DFT results

crystal; case; functional; remark; result
W(110) (clean surface); "reaction HfCl4 → HfCl3* + Cl* at a full inhibitor layer of diethyl sulfide (bound by Et2S → C2H5S* + C2H5*; 2.7 per nm²), 1.48 nm² cell"; r2SCAN+rVV10; -; "interatomic distance between the reacting hafnium and chlorine atoms at the transition state 3.33 angstrom; interatomic distance between the reacting chlorine and tungsten atoms at the transition state 2.60 angstrom"
bare Ru(0001); "reaction HfCl4 → HfCl3* + Cl* at a full inhibitor layer of thiophene (bound by thiophene → C4H4S*; 2.5 per nm²), less one molecule per cell,, 1.57 nm² cell"; r2SCAN+rVV10; an unconfirmed saddle; "interatomic distance between the reacting hafnium and chlorine atoms at the transition state 4.41 angstrom; interatomic distance between the reacting hafnium and ruthenium atoms at the transition state 2.63 angstrom; interatomic distance between the reacting chlorine and ruthenium atoms at the transition state 2.41 angstrom"
Cu(111) (clean surface); "reaction HfCl4 → HfCl3* + Cl* at a full inhibitor layer of 3-hexyne (bound by hexyne → C6H9* + ½ H2; 2.7 per nm²), 1.48 nm² cell"; r2SCAN+rVV10; the inhibitors move aside, over an unknown barrier; "interatomic distance between the reacting hafnium and chlorine atoms at the transition state 3.48 angstrom; interatomic distance between the reacting chlorine and copper atoms at the transition state 2.57 angstrom"